When an O atom (neighbours Zn at 1.92 Å (which has 4 O), In at 2.10 Å (6 O), In at 2.15 Å (6 O), In at 2.25 Å (6 O)) in amorphous In-Ga-Zn oxide (In:Ga:Zn = 2:1:3) (defect-free, quenched sample 1, rearranged to a lower form, 1 eV broadening, energy scale calibrated to ZnO's measured peak) is calculated with r2SCAN with half a core hole (remark: such values missed their lab check; a learned potential made the glass), the O K-edge absorption onset at a cross section of 0.25 Mb is 531.72 eV, the centre of gravity of the oxygen K-edge X-ray absorption spectrum over 528–548 eV is 538.97 eV, the energy of the 1st of 3 peaks in the oxygen K-edge X-ray absorption spectrum is 533.9 eV, the O K-edge XAS peak position (peak 2 of 3) is 535.8 eV and the O K-edge absorption peak energy (3rd of 3 peaks) is 541.9 eV.
When an O atom (neighbours Ga at 1.86 Å (which has 4 O), Zn at 2.00 Å (4 O), In at 2.19 Å (5 O), In at 2.57 Å (4 O); 2.23 Å from the defect) at an O vacancy (charge 0; the missing O was bonded to 2 In and 1 Ga; nearest metals In at 1.5 Å, In at 2.0 Å, Ga at 2.1 Å, Ga at 3.2 Å and Zn at 3.4 Å) in a-InGaZnO (In:Ga:Zn = 2:1:2) (1 eV smearing, energy calibration from the experimental ZnO peak position) is calculated with r2SCAN with a full core hole (remark: such values missed their lab check; a learned potential made the glass), the O K-edge absorption onset at a cross section of 0.25 Mb is 531.82 eV, the centre of gravity of the oxygen K-edge X-ray absorption spectrum over 528–548 eV is 538.46 eV, the energy of the 1st of 4 peaks in the oxygen K-edge X-ray absorption spectrum is 533.3 eV, the O K-edge XAS peak position (peak 2 of 4) is 535.9 eV, the O K-edge absorption peak energy (3rd of 4 peaks) is 541.8 eV and the O K-edge NEXAFS peak position (4th of 4) is 544.6 eV.
When an O atom (neighbours Ga at 1.90 Å (which has 5 O), Zn at 1.99 Å (5 O), In at 2.10 Å (6 O); 2.47 Å from the defect) at an O vacancy (charge 0; the missing O was bonded to 1 In and 2 Ga; nearest metals Ga at 1.5 Å, Ga at 1.7 Å, In at 2.7 Å, Ga at 3.3 Å and Zn at 3.6 Å) in a-InGaZnO (In:Ga:Zn = 3:2:1) (1 eV smearing, energy calibration from the experimental ZnO peak position) is calculated with LAK with a full core hole on r2SCAN geometries (remark: such values missed their lab check; a learned potential made the glass), the O K-edge absorption onset at a cross section of 0.25 Mb is 531.53 eV, the centre of gravity of the oxygen K-edge X-ray absorption spectrum over 528–548 eV is 538.37 eV, the energy of the 1st of 2 peaks in the oxygen K-edge X-ray absorption spectrum is 534.3 eV and the O K-edge XAS peak position (peak 2 of 2) is 539.3 eV.
We ran r2SCAN with a full core hole on an O atom (neighbours Zn at 1.92 Å (which has 4 O), In at 2.12 Å (5 O), In at 2.20 Å (6 O)) in indium zinc oxide (amorphous, 5 In per 1 Zn) (quenched structure 3, no defects, broadening of 1 eV, energy axis shifted so the ZnO peak matches experiment) (remark: such values missed their lab check; a learned potential made the glass) and found that its O K-edge absorption onset at a cross section of 0.25 Mb is 530.93 eV, its centre of gravity of the oxygen K-edge X-ray absorption spectrum over 528–548 eV is 538.53 eV, its energy of the 1st of 2 peaks in the oxygen K-edge X-ray absorption spectrum is 532.7 eV and its O K-edge XAS peak position (peak 2 of 2) is 536.0 eV.
When an O atom (neighbours Ga at 1.89 Å (which has 4 O), Ga at 1.89 Å (4 O), In at 2.27 Å (5 O), In at 2.47 Å (6 O)) in amorphous In-Ga oxide (In:Ga = 2:1) (defect-free, quenched sample 1, 1 eV broadening, energy scale calibrated to ZnO's measured peak) is calculated with LAK with a full core hole on r2SCAN geometries (remark: such values missed their lab check; a learned potential made the glass), the O K-edge absorption onset at a cross section of 0.25 Mb is 532.75 eV, the centre of gravity of the oxygen K-edge X-ray absorption spectrum over 528–548 eV is 538.12 eV, the energy of the 1st of 4 peaks in the oxygen K-edge X-ray absorption spectrum is 534.5 eV, the O K-edge XAS peak position (peak 2 of 4) is 536.7 eV, the O K-edge absorption peak energy (3rd of 4 peaks) is 539.2 eV and the O K-edge NEXAFS peak position (4th of 4) is 544.5 eV.
When an O atom (neighbours In at 2.13 Å (which has 5 O), In at 2.13 Å (5 O), In at 2.26 Å (6 O), In at 2.27 Å (6 O)) in amorphous-phase In2O3 (quenched structure 5, no defects, broadening of 1 eV, energy axis shifted so the ZnO peak matches experiment) is calculated with r2SCAN with a full core hole (remark: such values missed their lab check; a learned potential made the glass), the O K-edge absorption onset at a cross section of 0.25 Mb is 531.83 eV, the centre of gravity of the oxygen K-edge X-ray absorption spectrum over 528–548 eV is 538.29 eV, the energy of the 1st of 3 peaks in the oxygen K-edge X-ray absorption spectrum is 533.5 eV, the O K-edge XAS peak position (peak 2 of 3) is 535.6 eV and the O K-edge absorption peak energy (3rd of 3 peaks) is 537.3 eV.
When an O atom (neighbours In at 2.03 Å (which has 6 O), In at 2.07 Å (5 O), In at 2.10 Å (6 O)) in indium zinc oxide (amorphous, 1 In per 3 Zn) (quenched structure 7, no defects, broadening of 1 eV, energy axis shifted so the ZnO peak matches experiment) is calculated with r2SCAN with half a core hole (remark: such values missed their lab check; a learned potential made the glass), the O K-edge absorption onset at a cross section of 0.25 Mb is 531.17 eV, the centre of gravity of the oxygen K-edge X-ray absorption spectrum over 528–548 eV is 538.63 eV, the energy of the 1st of 3 peaks in the oxygen K-edge X-ray absorption spectrum is 533.7 eV, the O K-edge XAS peak position (peak 2 of 3) is 539.4 eV and the O K-edge absorption peak energy (3rd of 3 peaks) is 546.8 eV.
We ran r2SCAN with half a core hole on an O atom (neighbours Zn at 1.98 Å (which has 4 O), Zn at 2.03 Å (4 O), In at 2.20 Å (5 O), In at 2.24 Å (6 O)) in amorphous In-Zn oxide (In:Zn = 1:2) (defect-free, quenched sample 6, 1 eV broadening, energy scale calibrated to ZnO's measured peak) (remark: such values missed their lab check; a learned potential made the glass) and found that its O K-edge absorption onset at a cross section of 0.25 Mb is 531.69 eV, its centre of gravity of the oxygen K-edge X-ray absorption spectrum over 528–548 eV is 538.39 eV, its energy of the 1st of 4 peaks in the oxygen K-edge X-ray absorption spectrum is 533.7 eV, its O K-edge XAS peak position (peak 2 of 4) is 537.1 eV, its O K-edge absorption peak energy (3rd of 4 peaks) is 540.9 eV and its O K-edge NEXAFS peak position (4th of 4) is 546.3 eV.
When an O atom (neighbours Ga at 1.84 Å (which has 4 O), Ga at 1.84 Å (4 O), Zn at 2.02 Å (4 O)) in amorphous InGaZnO4 of low density (5.24 g/cm³) (defect-free, quenched sample 7, 1 eV broadening, energy scale calibrated to ZnO's measured peak) is calculated with LAK with a full core hole on r2SCAN geometries (remark: such values missed their lab check; a learned potential made the glass), the O K-edge absorption onset at a cross section of 0.25 Mb is 532.52 eV, the centre of gravity of the oxygen K-edge X-ray absorption spectrum over 528–548 eV is 538.38 eV, the energy of the 1st of 2 peaks in the oxygen K-edge X-ray absorption spectrum is 535.0 eV and the O K-edge XAS peak position (peak 2 of 2) is 546.4 eV.
When an O atom (neighbours Ga at 1.88 Å (which has 4 O), Ga at 1.90 Å (4 O), Ga at 1.92 Å (5 O)) in gallium zinc oxide (amorphous, 2 Ga per 1 Zn) (quenched structure 6, no defects, broadening of 1 eV, energy axis shifted so the ZnO peak matches experiment) is calculated with LAK with a full core hole on r2SCAN geometries (remark: such values missed their lab check; a learned potential made the glass), the O K-edge absorption onset at a cross section of 0.25 Mb is 532.91 eV, the centre of gravity of the oxygen K-edge X-ray absorption spectrum over 528–548 eV is 538.66 eV, the energy of the 1st of 2 peaks in the oxygen K-edge X-ray absorption spectrum is 534.9 eV and the O K-edge XAS peak position (peak 2 of 2) is 539.1 eV.
When an O atom (of a hydroxyl; neighbours In at 2.19 Å (which has 5 O), In at 2.27 Å (6 O), In at 2.29 Å (6 O); H at 0.987 Å; 0.99 Å from the defect) at interstitial H (charge +1; as a hydroxyl; nearest metals In at 2.6 Å, In at 2.7 Å, In at 2.8 Å, Zn at 3.0 Å and In at 3.1 Å) in indium zinc oxide (amorphous, 1 In per 1 Zn) (1 eV smearing, energy calibration from the experimental ZnO peak position) is calculated with r2SCAN with a full core hole (remark: such values missed their lab check; a learned potential made the glass), the O K-edge absorption onset at a cross section of 0.25 Mb is 533.04 eV, the centre of gravity of the oxygen K-edge X-ray absorption spectrum over 528–548 eV is 539.41 eV, the energy of the 1st of 3 peaks in the oxygen K-edge X-ray absorption spectrum is 534.6 eV, the O K-edge XAS peak position (peak 2 of 3) is 536.8 eV and the O K-edge absorption peak energy (3rd of 3 peaks) is 540.7 eV.
We ran r2SCAN with half a core hole on an O atom (neighbours Ga at 1.85 Å (which has 4 O), Zn at 2.10 Å (4 O), Zn at 2.11 Å (4 O), In at 2.48 Å (6 O); 1.64 Å from the defect) at an O vacancy (charge +2; the missing O was bonded to 1 In, 1 Ga and 2 Zn; nearest metals Zn at 1.9 Å, Zn at 2.2 Å, Ga at 2.4 Å, In at 2.6 Å and Zn at 3.1 Å) in amorphous In-Ga-Zn oxide (In:Ga:Zn = 5:1:6) (1 eV broadening, energy scale calibrated to ZnO's measured peak) (remark: such values missed their lab check; a learned potential made the glass) and found that its O K-edge absorption onset at a cross section of 0.25 Mb is 531.73 eV, its centre of gravity of the oxygen K-edge X-ray absorption spectrum over 528–548 eV is 538.37 eV, its energy of the 1st of 3 peaks in the oxygen K-edge X-ray absorption spectrum is 534.3 eV, its O K-edge XAS peak position (peak 2 of 3) is 536.4 eV and its O K-edge absorption peak energy (3rd of 3 peaks) is 538.6 eV.
When an O atom (neighbours Ga at 1.88 Å (which has 3 O), In at 2.07 Å (5 O), In at 2.10 Å (6 O); 2.94 Å from the defect) at an O vacancy (charge 0; the missing O was bonded to 2 In, 1 Ga and 1 Zn; nearest metals Ga at 1.4 Å, In at 2.0 Å, In at 2.2 Å, Zn at 2.6 Å and Ga at 3.2 Å) in a-InGaZnO (In:Ga:Zn = 3:1:1) (1 eV smearing, energy calibration from the experimental ZnO peak position) is calculated with LAK with a full core hole on r2SCAN geometries (remark: such values missed their lab check; a learned potential made the glass; it may ionize in a larger cell), the O K-edge absorption onset at a cross section of 0.25 Mb is 531.38 eV, the centre of gravity of the oxygen K-edge X-ray absorption spectrum over 528–548 eV is 538.68 eV, the energy of the 1st of 2 peaks in the oxygen K-edge X-ray absorption spectrum is 532.9 eV and the O K-edge XAS peak position (peak 2 of 2) is 538.3 eV.
We ran r2SCAN with a full core hole on an O atom (neighbours In at 2.01 Å (which has 5 O), In at 2.12 Å (4 O), In at 2.15 Å (6 O); 3.02 Å from the defect) at an O vacancy (charge 0; the missing O was bonded to 3 In and 1 Ga; nearest metals In at 1.8 Å, Ga at 1.9 Å, In at 2.6 Å, In at 3.4 Å and In at 3.6 Å) in a-InGaZnO (In:Ga:Zn = 2:1:1) (1 eV smearing, energy calibration from the experimental ZnO peak position) (remark: such values missed their lab check; a learned potential made the glass) and found that its O K-edge absorption onset at a cross section of 0.25 Mb is 531.04 eV, its centre of gravity of the oxygen K-edge X-ray absorption spectrum over 528–548 eV is 537.94 eV, its energy of the 1st of 2 peaks in the oxygen K-edge X-ray absorption spectrum is 532.9 eV and its O K-edge XAS peak position (peak 2 of 2) is 538.5 eV.
We ran r2SCAN with a full core hole on an O atom (neighbours Ga at 1.91 Å (which has 4 O), Ga at 2.12 Å (4 O), In at 2.15 Å (5 O), In at 2.57 Å (6 O); 2.4 Å from the defect) at an O vacancy (charge 0; the missing O was bonded to 2 In and 2 Ga; nearest metals In at 1.9 Å, Ga at 1.9 Å, Ga at 2.4 Å, In at 2.4 Å and In at 3.6 Å) in a-InGaZnO (In:Ga:Zn = 2:3:1) (1 eV smearing, energy calibration from the experimental ZnO peak position) (remark: such values missed their lab check; a learned potential made the glass) and found that its O K-edge absorption onset at a cross section of 0.25 Mb is 531.63 eV, its centre of gravity of the oxygen K-edge X-ray absorption spectrum over 528–548 eV is 537.97 eV, its energy of the 1st of 3 peaks in the oxygen K-edge X-ray absorption spectrum is 533.3 eV, its O K-edge XAS peak position (peak 2 of 3) is 536.9 eV and its O K-edge absorption peak energy (3rd of 3 peaks) is 538.8 eV.
When an O atom (neighbours Ga at 1.95 Å (which has 5 O), In at 2.14 Å (5 O), In at 2.16 Å (6 O), In at 2.20 Å (6 O)) in a-InGaZnO (In:Ga:Zn = 4:1:1) (quenched structure 5, no defects, broadening of 1 eV, energy axis shifted so the ZnO peak matches experiment) is calculated with r2SCAN with a full core hole (remark: such values missed their lab check; a learned potential made the glass), the O K-edge absorption onset at a cross section of 0.25 Mb is 532.19 eV, the centre of gravity of the oxygen K-edge X-ray absorption spectrum over 528–548 eV is 538.64 eV, the energy of the 1st of 2 peaks in the oxygen K-edge X-ray absorption spectrum is 534.0 eV and the O K-edge XAS peak position (peak 2 of 2) is 539.4 eV.